Calculated properties

When a Zn atom (neighbours O at 1.88, 2.02 and 2.22 Å; H at 1.60 Å; nearest metal Zn at 2.92 Å; 1.6 Å from the defect) at interstitial H (charge -1; as H on metal; nearest metals Zn at 1.6 Å, Zn at 2.6 Å, Ga at 2.7 Å, Zn at 3.1 Å and In at 3.1 Å) in reduced-density amorphous InGaZnO₄ (ρ = 5.24 g cm⁻³) is calculated with HSE06 ΔSCF on r2SCAN geometries (remark: not checked against measurements; a learned potential made the glass; usually not the lowest form at this charge; without the cell's charged background, about 0.2 eV higher per unit of positive charge), the ΔEB(Zn 2p) with respect to the pristine-film Zn average is -0.40 eV.